r2SCAN meta-GGA run on YMoN3 [C2/c] finished: electrons per atom (filled shells, Y 4d) = 1.3, band centre from the valence band top (filled shells, Y 4d) = -2.32 eV, electrons per atom (filled shells, Mo 4d) = 3.8, band centre from the valence band top (filled shells, Mo 4d) = -3.60 eV, electrons per atom (filled shells, N 2p) = 4.0, band centre from the valence band top (filled shells, N 2p) = -2.19 eV
r2SCAN meta-GGA run on Pt5Cu6Ag [Cmmm] finished: unscreened plasma energy of free electrons = 5.87 eV, least unscreened plasma energy over polarisations = 5.46 eV, plasmonic quality −ε1/ε2 at 633 nm = 0.51, sunlight absorbed by an opaque piece = 33 %, daylight through a 10 nm film = 26 %, width of hyperbolic range = 0.00 eV
r2SCAN meta-GGA run on Ba2Pt6SnSi [C2/m] finished: volume = 22.5 Å³/atom
r2SCAN+rVV10 run on Na3Ca2PaTe6 [C2/m] finished: hole mass (at 8° from the normal to the ab plane) = 1.1 m_e, hole mass (at 8° from a) = 1.8 m_e, hole mass (along b) = 2.2 m_e
r2SCAN meta-GGA run on TiMnRuIr [F-43m] finished: interband ε2 (3 eV) = 29, interband ε2 (5 eV) = 11
r2SCAN meta-GGA run on LaRuIrP2 [P4/nmm] finished: nearest neighbours (Ir–P) = 2.37 Å, nearest neighbours (Ru–P) = 2.42 Å, nearest neighbours (La–P) = 3.11 Å
r2SCAN+rVV10 run on C10H12N4OS [P-1] finished: formation energy = -0.07 eV/atom
r2SCAN meta-GGA run on V2CrPd6 [Fmmm] finished: mean Bader basin volume (V) = 10.4 Å³, mean Bader basin volume (Cr) = 10.9 Å³, mean Bader basin volume (Pd) = 16.6 Å³
r2SCAN meta-GGA run on MnFe2Co3Sn6 [P2/m] finished: largest spin moment within a sphere = 3.22 μB
r2SCAN meta-GGA run on CsEu(SO4)2 [P-3] finished: theoretical least direct gap = 0.65 eV
r2SCAN meta-GGA run on ZrTi2Co3 [P4/mmm] finished: reflectance (450 nm) = 53 %, reflectance (550 nm) = 49 %, reflectance (633 nm) = 49 %, reflectance (650 nm) = 49 %
r2SCAN meta-GGA run on SrFe5P3 [Cmcm] finished: mean Bader charge (Sr) = 1.37 e, mean Bader charge (Fe) = 0.40 e, mean Bader charge (P) = -1.12 e